TiV2C2 (Immm) / MACE-MPA-0 (machine-learned potential) / bulk modulus B 197 GPa
In3Ga2As2Sb3 (Cm) / PET-OMAD-S (machine-learned potential) / bulk modulus B 48 GPa
ScHfAu4Si2 (Amm2) / DFT (r2SCAN) / bulk modulus B 149 GPa
NbB2 (P6_3/mmc) / hybrid DFT (HSE06) / bulk modulus B 287 GPa
MgAl2SnO6 (P-3m1) / MACE-MPA-0+D3(BJ) (machine-learned potential) / bulk modulus B 118 GPa
In2SSe2 (Immm) / PET-OMat-S (machine-learned potential) / bulk modulus B 39 GPa
Pt5Al (P4/mmm) / DFT (r2SCAN) / bulk modulus B 247 GPa
FeCo10Ni (Pmm2) / EAM (force field) / bulk modulus B 181 GPa
BaCa3S4 (P4/mmm), on the lattice of BaSr3S4 / DFT-PBEsol / bulk modulus B 33 GPa
Mg4RuAg3 (P4/mmm) / PET-OMat-S (machine-learned potential) / bulk modulus B 69 GPa
Au4AgGa (Cmmm), at the lattice parameters of Au4CuGa / DFT (r2SCAN) / bulk modulus B 189 GPa
Ti4IrRh3As4 (P-43m), on the lattice of Hf4IrRh3As4 / PET-OMAD-S+D3(BJ) (machine-learned potential) / bulk modulus B 124 GPa